We ran r²SCAN+rVV10 on the reaction H* + H* → H2(g) (recombinative desorption) at two neighbouring top atoms (Si-H and Si-H) on hydrogen-passivated silicon (111) surface (1.15 nm² surface cell) and found that its zero-point correction to the activation barrier is -0.11 eV and its difference in zero-point energy between the separated products and the reactant state (products minus reactant) is -0.16 eV.
When the reaction PH2* → PH* + H* (decomposition of an adsorbed fragment; the group's H moves to a surface Si atom that is two bonds from its site, and its P atom bonds to a surface Si atom that is two bonds from its site) at the two atoms of one dimer (Ge-PH2 and Ge-H) on otherwise clean silicon (001)-(2×1) surface (2.36 nm² surface cell) is calculated with r²SCAN+rVV10 (remark: a bare dimer is flat rather than buckled in some state), the zero-point correction to the activation barrier is -0.11 eV and the ΔZPE of reaction is 0.00 eV.
When the reaction SiH4(g) → SiH3* + H* (dissociative adsorption; SiH3 goes to the As atom and H to the Ga atom) at two bonded surface atoms (bare Ga and bare As) on clean GaAs(111)A-(2×2) surface (1.66 nm² surface cell) is calculated with r²SCAN+rVV10, the zero-point correction to Ea from the adsorbed state is -0.02 eV, the ΔZPE of the transition state relative to the separated reactants is 0.01 eV, the zero-point energy correction to the adsorption energy before reaction is 0.03 eV and the ZPE correction to the reaction energy, separated reactants → product is 0.04 eV.
We ran r²SCAN+rVV10 on the etch step (*O)3Si(OH) + HF(g) → (*O)2SiF(OH) + *OH (HF breaking the Si-O back bond, with a neighbouring group of the surface as the proton's relay) on a-SiO2 (1.4 free OH nm⁻²) (reaction site: Si, initial bonds to O: 1.62, 1.63, 1.65 and 1.66 Å, bond broken: 1.63 Å, cell area: 1.45 nm²) (remark: one patch of a glass that a learned potential made; one site of one small amorphous model; other bonds change too; the surface is metastable, as it has a lower form) and found that its ZPE(TS) − ZPE(adsorbed reactant) is -0.04 eV, its ZPE(TS) − ZPE(separated reactants) is 0.05 eV and its zero-point energy correction to the reaction energy relative to the separated reactants is 0.12 eV.